Computed values

DFT (r2SCAN) gives the (010) surface plane of Ti3BO in Cmcm a work function of 3.92 eV.
DFT (r2SCAN) predicts that the (105) surface plane of Rh2V3 in I4/mmm has a work function of 4.48 eV.
DFT (r2SCAN) gives the (11-20) surface plane of GaCoMn in P-3m1 a work function of 4.64 eV.
DFT (r2SCAN) gives the (0001) surface plane of Mo2O3 in R-3c a work function of 4.61 eV.
DFT (r2SCAN) predicts that the (10-10) surface plane of Be4SiN4 in P63mc has a work function of 5.38 eV.
DFT (r2SCAN) predicts that the (001) surface of YCo in I41/amd has a work function of 2.45 eV.
DFT (r2SCAN) gives the (101) surface plane of SnGe in P21/m a work function of 4.44 eV.
DFT (r2SCAN) predicts that the (103) surface plane of BeV12Nb4SiB8 in P4/mcc has a work function of 4.27 eV.
DFT (r2SCAN) predicts that the (0001) surface plane of Fe9Si in R-3m has a work function of 4.56 eV.
DFT-PBEsol predicts that the (001) surface of YCoC in P42/mmc has a work function of 4.77 eV.
DFT (r2SCAN) predicts that the (10-10) surface plane of D019 GaFe3 in P63/mmc has a work function of 4.62 eV.
DFT (r2SCAN) gives the (10-10) surface plane of BiSc2Te in P63/mmc a work function of 3.88 eV.
DFT (r2SCAN) gives the (103) surface plane of Cu3SrBa2O7 in Pmmm a work function of 5.07 eV.
DFT (r2SCAN) gives the (010) surface plane of orthorhombic Cu3Ge a work function of 4.83 eV. When Cu3Ge (Pmmn) is measured, the work function is 4.47 eV (epitaxial film on sapphire, average value, Kelvin probe force microscopy).
DFT (r2SCAN) gives the (211) surface plane of cubic MoBaO3 a work function of 3.30 eV.
DFT (r2SCAN) predicts that the (100) surface plane of PtPd6Mg2 in P42/mnm has a work function of 4.25 eV.
DFT (r2SCAN) gives the (301) surface plane of Ni4ScSi2 in P42/mnm (no spin) a work function of 4.37 eV.
DFT (r2SCAN) predicts that the (112) surface plane of AlFe8TaHf2 in P-4m2 has a work function of 4.01 eV.
DFT (r2SCAN) gives the (112) surface plane of MnSi in P4/mmm a work function of 4.31 eV.
DFT (r2SCAN) predicts that the (110) surface plane of Ga4Fe10V5Ge in I4/m has a work function of 4.23 eV.
DFT (r2SCAN) gives the (111) surface of WMn5Al2 in P4/mmm a work function of 4.20 eV.
DFT (r2SCAN) predicts that the (110) surface plane of MnMo3 in P4/mmm has a work function of 4.59 eV.
DFT (r2SCAN) gives the (11-26) surface of Ta2Co3Ni in R-3m a work function of 4.34 eV.
DFT (r2SCAN) gives the (001) surface plane of V4GaO10 in C2/m a work function of 5.48 eV.
DFT (r2SCAN) predicts that the (100) surface plane of VTiN2 in I41/amd has a work function of 2.92 eV.
DFT (r2SCAN) gives the (211) surface of YCoAl4 in Pmma (no spin) a work function of 4.23 eV.
DFT (r2SCAN) predicts that the (11-20) surface plane of W2Ta2TiB4C3 in P-6m2 has a work function of 4.61 eV.
DFT (r2SCAN) predicts that the (017) surface plane of MnNb2B4 in Immm has a work function of 4.34 eV.
DFT (r2SCAN) predicts that the (210) surface plane of BeNiW in Pnma (no spin) has a work function of 4.92 eV.
DFT (r2SCAN) predicts that the (110) surface of HfTcSb in F-43m has a work function of 3.92 eV.
DFT (r2SCAN) predicts that the (120) surface of FeNi3As8 in P2/m has a work function of 5.06 eV.
DFT (r2SCAN) predicts that the (331) surface plane of Co2FeMn in Fm-3m has a work function of 4.32 eV.